Calculated properties

When SmAgSe$_2$ [No. 113] is calculated with Boltzmann equation in r²SCAN, the off-diagonal fraction κ$_{OD}$/κ$_L$ at 300 K (BTE, r2SCAN) is 13.08 %, the ratio of maximum to minimum directional lattice thermal conductivity at 300 K from the Boltzmann transport equation with the r2SCAN functional is 1.07, the 300 K lattice thermal conductivity (LTC) in the lowest-κ direction from r2SCAN Boltzmann transport calculations is 1.17 W/(m K), the r2SCAN average phonon linewidth-to-frequency ratio at 300 K is 5.0 % and the r2SCAN BTE lattice thermal conductivity at 300 K, averaged over x, y and z is 1.19 W/(m K).

We ran Boltzmann equation in r²SCAN on MgHg$_2$CdTe$_4$ [No. 121] and found that its off-diagonal fraction κ$_{OD}$/κ$_L$ at 300 K (BTE, r2SCAN) is 10.00 %, its ratio of maximum to minimum directional lattice thermal conductivity at 300 K from the Boltzmann transport equation with the r2SCAN functional is 1.42, its 300 K lattice thermal conductivity (LTC) in the lowest-κ direction from r2SCAN Boltzmann transport calculations is 0.63 W/(m K), its r2SCAN Boltzmann-equation mean phonon linewidth relative to frequency at 300 K is 5.30 % and its isotropic average of the lattice thermal conductivity at 300 K at the r2SCAN level is 0.80 W/(m K).

When Ga$_8$O$_5$(BO$_4$)(BO$_3$)$_3$ [No. 8] is calculated with Boltzmann equation in r²SCAN, the off-diagonal fraction κ$_{OD}$/κ$_L$ at 300 K (BTE, r2SCAN) is 8.00 %, the ratio of maximum to minimum directional lattice thermal conductivity at 300 K from the Boltzmann transport equation with the r2SCAN functional is 1.84, the 300 K lattice thermal conductivity (LTC) in the lowest-κ direction from r2SCAN Boltzmann transport calculations is 4.00 W/(m K), the r2SCAN Boltzmann-equation mean phonon linewidth relative to frequency at 300 K is 1.60 %, the r2SCAN BTE lattice thermal conductivity at 300 K, averaged over x, y and z is 5.37 W/(m K) and the r2SCAN orientationally averaged lattice thermal conductivity κ$_{lat}$ for 20 nm grains at 300 K is 2.09 W/(m K).

When Ca4Sb2O9 [P-3c1] is calculated with Boltzmann equation in r²SCAN, the off-diagonal fraction κ$_{OD}$/κ$_L$ at 300 K (BTE, r2SCAN) is 8.06 %, the ratio of maximum to minimum directional lattice thermal conductivity at 300 K from the Boltzmann transport equation with the r2SCAN functional is 1.01, the 300 K lattice thermal conductivity (LTC) in the lowest-κ direction from r2SCAN Boltzmann transport calculations is 5.57 W/(m K), the r2SCAN Boltzmann-equation mean phonon linewidth relative to frequency at 300 K is 1.72 %, the r2SCAN BTE lattice thermal conductivity at 300 K, averaged over x, y and z is 5.62 W/(m K) and the r2SCAN orientationally averaged lattice thermal conductivity κ$_{lat}$ for 20 nm grains at 300 K is 2.33 W/(m K).

We ran Boltzmann equation in r²SCAN on RaAl2O4 [P6322] and found that its off-diagonal fraction κ$_{OD}$/κ$_L$ at 300 K (BTE, r2SCAN) is 23.98 %, its lattice thermal conductivity anisotropy κ$_{max}$/κ$_{min}$ at 300 K (r2SCAN) is 2.14, its r2SCAN phonon thermal conductivity κ$_{ph}$ in the direction of poorest heat conduction at 300 K is 1.78 W/(m K), its r2SCAN average phonon linewidth-to-frequency ratio at 300 K is 5.6 % and its r2SCAN BTE lattice thermal conductivity at 300 K, averaged over x, y and z is 2.45 W/(m K).

When Zn$_2$SiS$_4$ [No. 121] is calculated with Boltzmann equation in r²SCAN, the off-diagonal fraction κ$_{OD}$/κ$_L$ at 300 K (BTE, r2SCAN) is 0.74 %, the ratio of maximum to minimum directional lattice thermal conductivity at 300 K from the Boltzmann transport equation with the r2SCAN functional is 1.38, the 300 K lattice thermal conductivity (LTC) in the lowest-κ direction from r2SCAN Boltzmann transport calculations is 11.87 W/(m K), the r2SCAN Boltzmann-equation mean phonon linewidth relative to frequency at 300 K is 1.56 % and the r2SCAN BTE lattice thermal conductivity at 300 K, averaged over x, y and z is 13.38 W/(m K).

We ran Boltzmann equation in r²SCAN on BaTi$_4$O$_9$ [No. 59] and found that its off-diagonal fraction κ$_{OD}$/κ$_L$ at 300 K (BTE, r2SCAN) is 29.36 %, its ratio of maximum to minimum directional lattice thermal conductivity at 300 K from the Boltzmann transport equation with the r2SCAN functional is 2.17, its 300 K lattice thermal conductivity (LTC) in the lowest-κ direction from r2SCAN Boltzmann transport calculations is 1.62 W/(m K), its r2SCAN Boltzmann-equation mean phonon linewidth relative to frequency at 300 K is 4.16 % and its isotropic average of the lattice thermal conductivity at 300 K at the r2SCAN level is 2.36 W/(m K). Measurements on it find a thermal conductivity of 0.02 W/(cm K), or 2 W/(m K) (ceramic, 298 K).

When Zn$_2$SiO$_4$-III [No. 62] is calculated with Boltzmann equation in r²SCAN, the off-diagonal fraction κ$_{OD}$/κ$_L$ at 300 K (BTE, r2SCAN) is 1.92 %, the lattice thermal conductivity anisotropy κ$_{max}$/κ$_{min}$ at 300 K (r2SCAN) is 1.45, the r2SCAN phonon thermal conductivity κ$_{ph}$ in the direction of poorest heat conduction at 300 K is 8.80 W/(m K), the r2SCAN average phonon linewidth-to-frequency ratio at 300 K is 1.2 % and the r2SCAN BTE lattice thermal conductivity at 300 K, averaged over x, y and z is 11.41 W/(m K).

When Bi$_3$ScS$_6$ [No. 148] is calculated with Boltzmann equation in r²SCAN+rVV10, the off-diagonal fraction κ$_{OD}$/κ$_L$ at 300 K (BTE, r2SCAN) is 24.00 %, the ratio of maximum to minimum directional lattice thermal conductivity at 300 K from the Boltzmann transport equation with the r2SCAN functional is 1.14, the 300 K lattice thermal conductivity (LTC) in the lowest-κ direction from r2SCAN Boltzmann transport calculations is 1.25 W/(m K), the r2SCAN Boltzmann-equation mean phonon linewidth relative to frequency at 300 K is 5.40 % and the r2SCAN BTE lattice thermal conductivity at 300 K, averaged over x, y and z is 1.36 W/(m K).

When 1T-ZrSe2 [P-3m1] is calculated with Boltzmann equation in r²SCAN+rVV10, the off-diagonal fraction κ$_{OD}$/κ$_L$ at 300 K (BTE, r2SCAN) is 1.00 %, the ratio of maximum to minimum directional lattice thermal conductivity at 300 K from the Boltzmann transport equation with the r2SCAN functional is 4.95, the vdW-corrected r2SCAN phonon thermal conductivity κ$_{ph}$ in the direction of poorest heat conduction at 300 K is 2.22 W/(m K), the mode-averaged phonon linewidth normalized by frequency at 300 K in r2SCAN with van der Waals corrections is 1.8 % and the r2SCAN BTE lattice thermal conductivity at 300 K, averaged over x, y and z is 8.08 W/(m K).

When Cs$_2$Zn$_3$SnP$_4$ [No. 8] is calculated with Boltzmann equation in r²SCAN+rVV10, the off-diagonal fraction κ$_{OD}$/κ$_L$ at 300 K (BTE, r2SCAN) is 6.00 %, the κ$_{lat}$ anisotropy (most conductive over least conductive direction) at T = 300 K in r2SCAN with a dispersion correction is 2.42, the vdW-corrected r2SCAN phonon thermal conductivity κ$_{ph}$ in the direction of poorest heat conduction at 300 K is 1.16 W/(m K), the mode-averaged phonon linewidth normalized by frequency at 300 K in r2SCAN with van der Waals corrections is 2.4 % and the r2SCAN BTE lattice thermal conductivity at 300 K, averaged over x, y and z is 2.01 W/(m K).

When PrZnSbO [No. 129] is calculated with Boltzmann equation in r²SCAN, the off-diagonal fraction κ$_{OD}$/κ$_L$ at 300 K (BTE, r2SCAN) is 3.00 %, the ratio of maximum to minimum directional lattice thermal conductivity at 300 K from the Boltzmann transport equation with the r2SCAN functional is 2.36, the 300 K lattice thermal conductivity (LTC) in the lowest-κ direction from r2SCAN Boltzmann transport calculations is 1.88 W/(m K), the r2SCAN Boltzmann-equation mean phonon linewidth relative to frequency at 300 K is 2.40 % and the isotropic average of the lattice thermal conductivity at 300 K at the r2SCAN level is 3.58 W/(m K).

When tapiolite-(Mn) (MnTa$_2$O$_6$) is calculated with Boltzmann equation in r²SCAN, the off-diagonal fraction κ$_{OD}$/κ$_L$ at 300 K (BTE, r2SCAN) is 9.00 % and the r2SCAN Boltzmann-equation mean phonon linewidth relative to frequency at 300 K is 3.10 %.

We ran Boltzmann equation in r²SCAN on La$_2$TiO$_5$ [No. 62] and found that its off-diagonal fraction κ$_{OD}$/κ$_L$ at 300 K (BTE, r2SCAN) is 20.21 %, its ratio of maximum to minimum directional lattice thermal conductivity at 300 K from the Boltzmann transport equation with the r2SCAN functional is 2.23, its 300 K lattice thermal conductivity (LTC) in the lowest-κ direction from r2SCAN Boltzmann transport calculations is 1.96 W/(m K), its r2SCAN Boltzmann-equation mean phonon linewidth relative to frequency at 300 K is 4.53 % and its isotropic average of the lattice thermal conductivity at 300 K at the r2SCAN level is 2.8 W/(m K).

We ran Boltzmann equation in r²SCAN+rVV10 on CuCd2GaTe4 [I-42m] and found that its off-diagonal fraction κ$_{OD}$/κ$_L$ at 300 K (BTE, r2SCAN) is 2.35 %, its ratio of maximum to minimum directional lattice thermal conductivity at 300 K from the Boltzmann transport equation with the r2SCAN functional is 1.19, its 300 K lattice thermal conductivity (LTC) in the lowest-κ direction from r2SCAN Boltzmann transport calculations is 3.82 W/(m K), its r2SCAN Boltzmann-equation mean phonon linewidth relative to frequency at 300 K is 1.84 % and its r2SCAN BTE lattice thermal conductivity at 300 K, averaged over x, y and z is 4.32 W/(m K).

We ran Boltzmann equation in r²SCAN+rVV10 on LaBiO$_3$ [No. 161] and found that its off-diagonal fraction κ$_{OD}$/κ$_L$ at 300 K (BTE, r2SCAN) is 14.90 %, its κ$_{lat}$ anisotropy (most conductive over least conductive direction) at T = 300 K in r2SCAN with a dispersion correction is 1.08, its vdW-corrected r2SCAN phonon thermal conductivity κ$_{ph}$ in the direction of poorest heat conduction at 300 K is 2.60 W/(m K), its mode-averaged phonon linewidth normalized by frequency at 300 K in r2SCAN with van der Waals corrections is 4.3 % and its r2SCAN BTE lattice thermal conductivity at 300 K, averaged over x, y and z is 2.74 W/(m K).

We ran Boltzmann equation in r²SCAN on stannite-type Cu$_2$ZnSiTe$_4$ and found that its off-diagonal fraction κ$_{OD}$/κ$_L$ at 300 K (BTE, r2SCAN) is 1.38 %, its ratio of maximum to minimum directional lattice thermal conductivity at 300 K from the Boltzmann transport equation with the r2SCAN functional is 1.26, its 300 K lattice thermal conductivity (LTC) in the lowest-κ direction from r2SCAN Boltzmann transport calculations is 7.32 W/(m K), its r2SCAN average phonon linewidth-to-frequency ratio at 300 K is 1.0 % and its r2SCAN BTE lattice thermal conductivity at 300 K, averaged over x, y and z is 8.61 W/(m K).

We ran Boltzmann equation in r²SCAN on YbBr$_2$ [No. 58] and found that its off-diagonal fraction κ$_{OD}$/κ$_L$ at 300 K (BTE, r2SCAN) is 8.93 %, its ratio of maximum to minimum directional lattice thermal conductivity at 300 K from the Boltzmann transport equation with the r2SCAN functional is 1.38, its 300 K lattice thermal conductivity (LTC) in the lowest-κ direction from r2SCAN Boltzmann transport calculations is 0.83 W/(m K), its r2SCAN Boltzmann-equation mean phonon linewidth relative to frequency at 300 K is 4.04 % and its isotropic average of the lattice thermal conductivity at 300 K at the r2SCAN level is 1.01 W/(m K).

When Mg$_8$ZnN$_6$ [No. 193] is calculated with Boltzmann equation in r²SCAN, the off-diagonal fraction κ$_{OD}$/κ$_L$ at 300 K (BTE, r2SCAN) is 10.57 %, the lattice thermal conductivity anisotropy κ$_{max}$/κ$_{min}$ at 300 K (r2SCAN) is 1.42, the r2SCAN phonon thermal conductivity κ$_{ph}$ in the direction of poorest heat conduction at 300 K is 6.09 W/(m K), the r2SCAN average phonon linewidth-to-frequency ratio at 300 K is 2.5 % and the r2SCAN BTE lattice thermal conductivity at 300 K, averaged over x, y and z is 6.95 W/(m K).

When ZnGa$_{10}$O$_{16}$ [No. 160] is calculated with Boltzmann equation in r²SCAN, the off-diagonal fraction κ$_{OD}$/κ$_L$ at 300 K (BTE, r2SCAN) is 7.37 %, the ratio of maximum to minimum directional lattice thermal conductivity at 300 K from the Boltzmann transport equation with the r2SCAN functional is 1.02, the 300 K lattice thermal conductivity (LTC) in the lowest-κ direction from r2SCAN Boltzmann transport calculations is 13.26 W/(m K), the r2SCAN Boltzmann-equation mean phonon linewidth relative to frequency at 300 K is 1.62 %, the r2SCAN BTE lattice thermal conductivity at 300 K, averaged over x, y and z is 13.36 W/(m K) and the r2SCAN orientationally averaged lattice thermal conductivity κ$_{lat}$ for 20 nm grains at 300 K is 3.35 W/(m K).

When HgZnGe$_2$As$_4$ [No. 82] is calculated with Boltzmann equation in r²SCAN+rVV10, the off-diagonal fraction κ$_{OD}$/κ$_L$ at 300 K (BTE, r2SCAN) is 1.88 % and the r2SCAN Boltzmann-equation mean phonon linewidth relative to frequency at 300 K is 1.38 %.

We ran Boltzmann equation in r²SCAN on Ga$_2$GeSe [No. 122] and found that its off-diagonal fraction κ$_{OD}$/κ$_L$ at 300 K (BTE, r2SCAN) is 1.92 %, its ratio of maximum to minimum directional lattice thermal conductivity at 300 K from the Boltzmann transport equation with the r2SCAN functional is 1.03, its 300 K lattice thermal conductivity (LTC) in the lowest-κ direction from r2SCAN Boltzmann transport calculations is 9.67 W/(m K), its r2SCAN Boltzmann-equation mean phonon linewidth relative to frequency at 300 K is 1.15 %, its r2SCAN BTE lattice thermal conductivity at 300 K, averaged over x, y and z is 9.86 W/(m K) and its r2SCAN orientationally averaged lattice thermal conductivity κ$_{lat}$ for 20 nm grains at 300 K is 2.76 W/(m K).

When ordered Sc$_{0.25}$Al$_{0.75}$N [No. 38] is calculated with Boltzmann equation in r²SCAN, the off-diagonal fraction κ$_{OD}$/κ$_L$ at 300 K (BTE, r2SCAN) is 0.00 %, the ratio of maximum to minimum directional lattice thermal conductivity at 300 K from the Boltzmann transport equation with the r2SCAN functional is 1.67, the 300 K lattice thermal conductivity (LTC) in the lowest-κ direction from r2SCAN Boltzmann transport calculations is 70.24 W/(m K), the r2SCAN Boltzmann-equation mean phonon linewidth relative to frequency at 300 K is 0.30 % and the isotropic average of the lattice thermal conductivity at 300 K at the r2SCAN level is 87.0 W/(m K).

When CaCoN [No. 131] is calculated with Boltzmann equation in r²SCAN, the off-diagonal fraction κ$_{OD}$/κ$_L$ at 300 K (BTE, r2SCAN) is 1.77 % and the r2SCAN average phonon linewidth-to-frequency ratio at 300 K is 1.0 %.

We ran Boltzmann equation in r²SCAN+rVV10 on wurtzite-stannite Cu$_2$MgSiS$_4$ and found that its off-diagonal fraction κ$_{OD}$/κ$_L$ at 300 K (BTE, r2SCAN) is 3.45 %, its ratio of maximum to minimum directional lattice thermal conductivity at 300 K from the Boltzmann transport equation with the r2SCAN functional is 1.32, its 300 K lattice thermal conductivity (LTC) in the lowest-κ direction from r2SCAN Boltzmann transport calculations is 4.22 W/(m K), its r2SCAN Boltzmann-equation mean phonon linewidth relative to frequency at 300 K is 2.51 % and its r2SCAN BTE lattice thermal conductivity at 300 K, averaged over x, y and z is 4.97 W/(m K).

When wolframite-type ScTaO4 [P2/c] is calculated with Boltzmann equation in r²SCAN, the off-diagonal fraction κ$_{OD}$/κ$_L$ at 300 K (BTE, r2SCAN) is 4.09 %, the ratio of maximum to minimum directional lattice thermal conductivity at 300 K from the Boltzmann transport equation with the r2SCAN functional is 1.77, the r2SCAN phonon thermal conductivity κ$_{ph}$ in the direction of poorest heat conduction at 300 K is 6.74 W/(m K), the r2SCAN Boltzmann-equation mean phonon linewidth relative to frequency at 300 K is 1.58 % and the r2SCAN BTE lattice thermal conductivity at 300 K, averaged over x, y and z is 9.44 W/(m K).

We ran Boltzmann equation in r²SCAN on BaSr2Y6O12 [P-6] and found that its off-diagonal fraction κ$_{OD}$/κ$_L$ at 300 K (BTE, r2SCAN) is 19.15 %, its r2SCAN Boltzmann-equation mean phonon linewidth relative to frequency at 300 K is 3.49 % and its isotropic average of the lattice thermal conductivity at 300 K at the r2SCAN level is 2.97 W/(m K).

We ran Boltzmann equation in r²SCAN+rVV10 on ZrI$_2$ [No. 160] (remark: relaxed again to a volume 9% larger than its try's) and found that its off-diagonal fraction κ$_{OD}$/κ$_L$ at 300 K (BTE, r2SCAN) is 0.19 %, its ratio of maximum to minimum directional lattice thermal conductivity at 300 K from the Boltzmann transport equation with the r2SCAN functional is 10.81, its 300 K lattice thermal conductivity (LTC) in the lowest-κ direction from r2SCAN Boltzmann transport calculations is 1.22 W/(m K), its r2SCAN Boltzmann-equation mean phonon linewidth relative to frequency at 300 K is 0.65 % and its r2SCAN BTE lattice thermal conductivity at 300 K, averaged over x, y and z is 9.17 W/(m K).

We ran Boltzmann equation in r²SCAN on Li$_2$Cd$_5$O$_5$ [No. 12] and found that its off-diagonal fraction κ$_{OD}$/κ$_L$ at 300 K (BTE, r2SCAN) is 12.73 % and its r2SCAN Boltzmann-equation mean phonon linewidth relative to frequency at 300 K is 5.60 %.

When Li2CdSnTe4 [I-4] is calculated with Boltzmann equation in r²SCAN, the off-diagonal fraction κ$_{OD}$/κ$_L$ at 300 K (BTE, r2SCAN) is 1.41 %, the ratio of maximum to minimum directional lattice thermal conductivity at 300 K from the Boltzmann transport equation with the r2SCAN functional is 1.18, the 300 K lattice thermal conductivity (LTC) in the lowest-κ direction from r2SCAN Boltzmann transport calculations is 2.95 W/(m K), the r2SCAN Boltzmann-equation mean phonon linewidth relative to frequency at 300 K is 2.47 % and the isotropic average of the lattice thermal conductivity at 300 K at the r2SCAN level is 3.1 W/(m K).

When Bi$_2$MnSe$_4$ [No. 12] is calculated with Boltzmann equation in r²SCAN+rVV10, the off-diagonal fraction κ$_{OD}$/κ$_L$ at 300 K (BTE, r2SCAN) is 20.00 % and the r2SCAN Boltzmann-equation mean phonon linewidth relative to frequency at 300 K is 4.00 %.

When In$_2$GeSe [No. 122] is calculated with Boltzmann equation in r²SCAN, the off-diagonal fraction κ$_{OD}$/κ$_L$ at 300 K (BTE, r2SCAN) is 1.86 %, the lattice thermal conductivity anisotropy κ$_{max}$/κ$_{min}$ at 300 K (r2SCAN) is 1.03, the r2SCAN phonon thermal conductivity κ$_{ph}$ in the direction of poorest heat conduction at 300 K is 5.99 W/(m K), the r2SCAN average phonon linewidth-to-frequency ratio at 300 K is 1.5 % and the r2SCAN BTE lattice thermal conductivity at 300 K, averaged over x, y and z is 6.13 W/(m K).